First-principles data

We ran DD-PBE0 on an O vacancy in amorphous In2O3 (in cells of 150 atoms) (remark: a learned potential made the glass; not checked against measurements; leaves out sites that trap nothing; some of its traps are shallow in r2SCAN, and may ionise in a larger cell) and found that its σ of ε(+2/0) over sites is 0.29 eV and its SD of the (+2/0) CTL over sites, with any downhill hop taken in both charge states is 0.18 eV.

When O interstitial in 1:3:2 (In:Ga:Zn) amorphous In-Ga-Zn oxide is calculated with HSE06 (relaxed in HSE06) (remark: a learned potential made the glass; not checked against measurements, and a related check on crystals missed), the σ of ε(0/-1) over sites is 0.28 eV, the site-to-site standard deviation of the charge transition level ε(0/-1) relative to the VBM is 0.31 eV and the site-to-site standard deviation of the charge transition level ε(-1/-2) relative to the VBM is 0.27 eV.

When amorphous gallium zinc oxide (5:1 Ga:Zn) with one O replaced by F is calculated with DD-PBE0 (remark: a learned potential made the glass; not checked against measurements), the σ of ε(+1/-1) over sites is 0.25 eV.

When an O vacancy capturing one H in amorphous In-Si-O (In:Si = 14:1) is calculated with HISS (remark: a learned potential made the glass; not checked against measurements; some of its traps are shallow in r2SCAN, and may ionise in a larger cell; leaves out sites that trap nothing; at some sites another trap is over 1 eV lower), the σ of ε(+1/-1) over sites is 0.41 eV and the SD of the (+1/-1) CTL over sites, with any downhill hop taken in both charge states is 0.46 eV.